- SnHg<sub>4</sub>Se<sub>2</sub>Te<sub>3</sub> (R3m): r2SCAN ΔH<sub>f</sub> -0.1 eV atom⁻¹
- GaTlO<sub>2</sub> (Ima2): PBEsol ΔH<sub>f</sub> -1.5 eV atom⁻¹
- Cu<sub>6</sub>PNbS<sub>8</sub> (P-4m2): SevenNet-l3i5 (machine-learned potential) ΔH<sub>f</sub> -0.4 eV atom⁻¹
- MgFePd6 (Cmcm): PBEsol ΔH<sub>f</sub> -0.3 eV atom⁻¹